DFT results

With ωB97M-V//ωB97X-D3(BJ), we obtain for the gas-phase dissociative electron attachment e⁻ + Mo(vtms)(CO)5 → Mo(CO)5⁻ + SiMe3(vinyl) (vtms: vinyltrimethylsilane) (remark: not checked against measurements) a thermochemical threshold at 0 K of -0.51 eV.

Calculations on the (O_N + Zn_Al) complex in 2H-aluminium nitride (charge +1, spin 1/2, about Cs symmetry, nucleus: Al with 4 N at 1.87 to 1.91 Å, 1.91 Å from the atom with the most spin) with PBEsol on HSE06 geometries (remark: the isotropic part lacks core polarization) yield an isotropic component of the aluminum-27 hyperfine interaction of -11.4 MHz and an axial part b of the aluminum-27 hyperfine interaction (A∥ = A_iso + 2b) of 0.81 MHz.

With r²SCAN, we obtain for a Zn atom (bonded to 4 O at 1.87 to 2.00 Å) in amorphous InGaZnO_x (In/Ga/Zn molar ratio 2/1/2) (defect-free quenched configuration #7) (remark: such values missed their lab check; a learned potential made the glass; the sign means little, as η is near 1) a ⁶⁷Zn NQCC (C_Q) of 18.8 MHz and a η_Q of 0.99.

With LAK on r²SCAN geometries, we obtain for ZnTe (F-43m) with Br on 6.25% of the Te sites (1.1×10²¹ cm⁻³) (periodic array of neutral dopants, at the undoped r2SCAN+rVV10 lattice, no spin-orbit coupling) (remark: the same calculation in HSE06 missed its lab check; the mass is rough, as the band is strongly mixed; the sampled k-points may miss some valleys) an optical effective mass of the conduction electrons of 0.311 m_0 and an unscreened plasma energy ħω_p of 2.22 eV.

With r²SCAN, we obtain for the 84 O atoms in amorphous InGaZnO_x (In/Ga/Zn molar ratio 1/3/6) (defect-free quenched configuration #8) (remark: such values missed their lab check; a learned potential made the glass) a mean absolute ¹⁷O quadrupolar coupling constant C_Q over all sites of 3.74 MHz, an average absolute nuclear quadrupole coupling constant (C_Q) of ¹⁷O for the 47 sites with 3-fold metal coordination of 4.71 MHz and an average absolute nuclear quadrupole coupling constant (C_Q) of ¹⁷O for the 37 sites with 4-fold metal coordination of 2.51 MHz.

Calculations on the reaction Si-O + H2 → Si-H + H-O of one molecule with one Si-O bond in vitreous La2Si2O7 (for cleavage of one typical Si–O bond of length 1.61 Å, Si center bound to 4 O, departing O bound to 1 Si and 2 La, angles at O of 100° and 143° to the bond) with rev-vdW-DF2 on r²SCAN+rVV10 geometries (remark: barely checked against measurements; a learned potential made the glass; probably about 0.2 eV too low, to judge by coupled cluster on molecules; the search is unsure in glasses with a metal; includes the molecule's move from another atom, where it may react more easily; the attacked bond doesn't fully break) yield an energy barrier relative to the most stable pre-reaction complex at the bond of 1.61 eV.

Calculations on a C atom (in C3H9Si; bonded to 3 H and Si; C-Si 1.88 Å) of the adsorbed product of the step SiMe3(NMe2) → SiMe3* + NMe2* on bare (111) surface of cubic bixbyite In2O3 (coverage 0.56 × 10¹⁴ cm⁻²) with r²SCAN ΔSCF on r²SCAN+rVV10 geometries (remark: not checked against measurements; the product may have lower forms) yield a C 1s CLS (reference: C bonded to 3 H and 1 Si in gaseous TMSDMA) of -0.12 eV.

With RPBE on r²SCAN geometries, we obtain for the point defect Ca_W in cubic tungsten mononitride (space group Pm-3m) (chemical potentials bounded by the elemental phases or spontaneous vacancy formation, competing compounds not considered) (remark: not checked against measurements) a Ca impurity formation energy in the W-rich limit, referenced to bulk Ca of 2.57 eV and a Ca impurity formation energy in the N-rich limit, referenced to bulk Ca of 2.09 eV.